Calculated properties

| Crystal | System | Theory | Remark | Result |
|---|---|---|---|---|
| reaction Ru(C2H5)Cp(CO)2* → RuCp(CO)2* + C2H5* on Ru(0001) precovered with 10.1 O per nm² | in-plane cell area 1.59 nm² | RPBE//rev-vdW-DF2 | it binds differently on the clean surface; the top lies below the separated reactants or products | ΔΔE_TS (covered − clean, each vs. gas phase) 1.10 eV |
| amorphous In-Ga-Zn oxide (In:Ga:Zn = 1:3:6) | O atom (of those within 4 Å) whose 1s level changes most at an O vacancy (charge +2) | LAK with a full core hole on r2SCAN geometries | such values missed their lab check; a learned potential made the glass; some sites aren't minima in HSE06; some sites include a lasting rearrangement of the glass | 1σ(ΔE_centroid) for O K-edge absorption over 17 sites 0.26 eV; shift of the intensity-weighted mean energy of the oxygen K-edge absorption from the same atom's defect-free value, averaged across the 3 sites where the absorber is bound to 2 Ga and 1 Zn -0.19 eV; shift of the centroid of the O K-edge absorption (relative to the same atom without the defect, mean over the 3 sites where it's bonded to 1 In, 1 Ga and 1 Zn) -0.01 eV; shift of the centroid of the O K-edge absorption (relative to the same atom without the defect, mean over the 4 sites where it's bonded to 1 In, 1 Ga and 2 Zn) 0.05 eV |